[r2SCAN+rVV10] isolated slab with 8 metal-atom layers built from bulk ferroelectric Pca21 HfO2 in the (101) orientation, polarization along c, H2O adsorbed on both sides, 5 per side per 36 Å² surface cell (remark: not checked against measurements; includes the effect of the field from its faces' net charge; it may have no barrier to the lower form; only metastable): half the slab's total excess 2D stress along the 5.01 Å lattice vector (tensile positive) = -2.02 N/m, excess stress per surface transverse to the 5.01 Å cell edge (positive values tensile) = -1.09 N/m, unsigned excess shear stress τ per film face along the cell's 5.01 Å side = 0.62 N/m